DFT results

AgPtZr₄ in P4/mmm; r²SCAN; calculated fundamental gap including spin–orbit effects: 0.00 eV
AuPdZr₂ in Pmc2₁; r²SCAN; calculated fundamental gap including spin–orbit effects: 0.00 eV
Sn₂CaTe₄ in Cmcm; HSE; calculated fundamental gap including spin–orbit effects: 0.00 eV
InHf₈ in I4/mmm; r²SCAN; calculated fundamental gap including spin–orbit effects: 0.00 eV
Ir₂Y₂Si in C2/c; r²SCAN; calculated fundamental gap including spin–orbit effects: 0.00 eV
PtNiGe₂ in Pmn2₁; r²SCAN; calculated fundamental gap including spin–orbit effects: 0.00 eV
Y10Au3As8O10 in I4; r²SCAN; calculated fundamental gap including spin–orbit effects: 0.00 eV
Sn₂AlPd₄Ca in R3̄m; r²SCAN; calculated fundamental gap including spin–orbit effects: 0.00 eV
ScDy₃Na₄Te₈ in R3̄m; HSE (remark: 4f levels left out); calculated fundamental gap including spin–orbit effects: 1.34 eV
CuHf₂BaAs₄ in Cmcm; r²SCAN; calculated fundamental gap including spin–orbit effects: 0.00 eV
AmCuOS in P4/nmm; r²SCAN; calculated fundamental gap including spin–orbit effects: 0.00 eV
AlGa₂Ir₃ in P4/mmm; r²SCAN; calculated fundamental gap including spin–orbit effects: 0.00 eV
AuPt₂Ir in R3̄m; r²SCAN; calculated fundamental gap including spin–orbit effects: 0.00 eV
ordered Hf₀.₂₅Zr₀.₇₅ in P6₃/mmc; r²SCAN; calculated fundamental gap including spin–orbit effects: 0.00 eV
Y₈Sb₃PTe₄ in R3̄m; r2SCAN+rVV10; calculated fundamental gap including spin–orbit effects: 0.00 eV
ScAg₃Sb₃Se₈ in R3̄m; r²SCAN; calculated fundamental gap including spin–orbit effects: 0.00 eV
Ba₂TeI in R3̄m; r2SCAN+rVV10; calculated fundamental gap including spin–orbit effects: 0.00 eV
ZrHf₂Sc₈ in C2/m; r²SCAN; calculated fundamental gap including spin–orbit effects: 0.00 eV
Ru₂YbP₂ in I4/mmm; HSE; calculated fundamental gap including spin–orbit effects: 0.00 eV
Mg6Au5In in Immm; r²SCAN; calculated fundamental gap including spin–orbit effects: 0.00 eV
YLaSbAs in R3m; r2SCAN+rVV10; calculated fundamental gap including spin–orbit effects: 0.00 eV
Y₄InC₂Bi in P6̄m2; r²SCAN; calculated fundamental gap including spin–orbit effects: 0.00 eV
Pt₃Pd₄P₂ in P1̄; HSE; calculated fundamental gap including spin–orbit effects: 0.00 eV
SbTe in Imm2; HSE; calculated fundamental gap including spin–orbit effects: 0.00 eV